A surface Mo atom (bonded to 10 Mo, and to B and Cl of the adsorbate; level with the adsorbate-free surface's top heavy atom; one of 2 alike) beside the adsorbed product of the step BCl3 → BCl2* + Cl* on uncovered (110) face of molybdenum (θ = 0.89 nm⁻²) was studied in r2SCAN+rVV10 (remark: the product may have lower forms), where its shortest Mo-Mo bond distance equals 2.61 angstrom, its d_max(Mo–Mo) equals 3.23 angstrom, its r(Mo_surf–B_ads) equals 2.45 angstrom and its r(Mo_surf–Cl_ads) equals 2.58 angstrom.